{"compound": "H2 on the (101) face of fluorinated anatase TiO2 with 5.2 terminal F and 5.2 bridging F per nm²", "system": "not dissociated, surface concentration 0.86E14 cm-2", "method": "r2SCAN+rVV10", "nearest nonbonded approach of adsorbate H to surface Ti [Å]": 3.80, "largest Δr(H–H) upon adsorption [Å]": 0.002}